First-principles data

| Compound | Case | Method | Remark | Result |
|---|---|---|---|---|
| S-covered Mo(211) at a coverage of 2.1 S atoms/nm², starting from the clean surface | reaction 1/2 S2(g) → S(surface), 0.97 nm² surface cell | rev-vdW-DF2//r²SCAN+rVV10 | r2SCAN+rVV10 missed its lab check; r2SCAN+rVV10's magnetism here may be an artefact | mean energy of reaction for building up this coverage from zero -3.59 eV; mean reaction energy between 1.0 nm⁻² and this coverage -3.64 eV |
| OH-terminated MgO(111) (initial bridging hydroxyl density 13.1 nm⁻²) with HCl adsorbed at a coverage of 1.1 nm⁻² | reaction HCl(g) → HCl(surface, split or whole), 0.92 nm² surface cell | r²SCAN+rVV10 | not checked against measurements | mean energy of reaction for building up this coverage from zero -1.10 eV |
| initially bare 4H-SiC(11-20), after adsorbing 7.5 Cl per nm² | reaction Cl(g) → Cl(surface), 1.07 nm² cell | r²SCAN+rVV10 | this method missed its lab check on metals | mean energy of reaction for building up this coverage from zero -3.73 eV |
| initially clean HfN(100) after adsorption of 7.4 F atoms per nm² | reaction F(g) → F(surface), 0.81 nm² surface cell | rev-vdW-DF2//r²SCAN+rVV10 | not checked against measurements; r2SCAN+rVV10's magnetism here may be an artefact | mean energy of reaction for building up this coverage from zero -6.13 eV |
| W(110), with half a layer of O in threefold hollows (2×1), after adsorbing 14.2 Cl per nm² | reaction Cl(g) → Cl(surface), 1.13 nm² cell | RPBE//r²SCAN+rVV10 | r2SCAN+rVV10 missed its lab check; a rebuilt layer, which a real surface needn't reach | mean energy of reaction for building up this coverage from zero -2.30 eV |
| initially clean GaAs(110) after adsorption of 4.4 H atoms per nm² | reaction H(g) → H(surface), 1.35 nm² surface cell | rev-vdW-DF2//r²SCAN+rVV10 | r2SCAN+rVV10 missed its lab check on metals | mean energy of reaction for building up this coverage from zero -2.49 eV |
| GaN(0001) with 75% of the surface Ga atoms terminated by OH and 25% by H2O, after replacement of 8.6 OH/nm² with Br | reaction OH(surface) + HBr(g) → Br(surface) + H2O(g), 1.05 nm² surface cell | RPBE//r²SCAN+rVV10 | not checked against measurements; a rebuilt layer, which a real surface needn't reach; the polar slab has an unscreened field; the starting surface has a lower form | mean energy of reaction for building up this coverage from zero -0.27 eV; mean reaction energy between 5.7 nm⁻² and this coverage 0.38 eV |
| originally adsorbate-free Si(111) in the (2×2) adatom/rest-atom reconstruction, with 10.4 Cl nm⁻² added by adsorption | reaction 1/2 Cl2(g) → Cl(surface), 1.53 nm² surface cell | RPBE//r²SCAN+rVV10 | r2SCAN+rVV10 missed its lab check on metals; a rebuilt layer, which a real surface needn't reach | mean energy of reaction for building up this coverage from zero -2.00 eV; mean reaction energy between 7.8 nm⁻² and this coverage -1.37 eV |
| TiO2-terminated tetragonal SrTiO3 (001), bare before modification, with 7.4 O/nm² substituted by 2 Cl each | reaction O(surface) + 2 HCl(g) → 2 Cl(surface) + H2O(g), 1.21 nm² surface cell | HSE06//r²SCAN+rVV10 | not checked against measurements; a rebuilt layer, which a real surface needn't reach | mean energy of reaction for building up this coverage from zero -1.15 eV; mean reaction energy between 5.0 nm⁻² and this coverage -0.62 eV |
| rearranged form of bare monoclinic ZrO2(001), after replacing 0.9 O per nm² by S | reaction O(surface) + 1/2 S2(g) → S(surface) + 1/2 O2(g), 1.07 nm² surface cell | r²SCAN+rVV10 | not checked against measurements | mean energy of reaction for building up this coverage from zero 1.30 eV |
| Br-covered Nb(110) at a coverage of 1.1 Br atoms/nm², starting from the clean surface | reaction 1/2 Br2(g) → Br(surface), 0.92 nm² surface cell | r²SCAN+rVV10 | this method missed its lab check | mean energy of reaction for building up this coverage from zero -3.55 eV |
| N-covered Ru(10-10) at a coverage of 13.1 N atoms/nm², starting from the clean surface | reaction NH3(g) → N(surface) + 3/2 H2(g), 0.92 nm² surface cell | rev-vdW-DF2//r²SCAN+rVV10 | r2SCAN+rVV10 missed its lab check; a rebuilt layer, which a real surface needn't reach; r2SCAN+rVV10's magnetism here may be an artefact | mean energy of reaction for building up this coverage from zero 0.52 eV |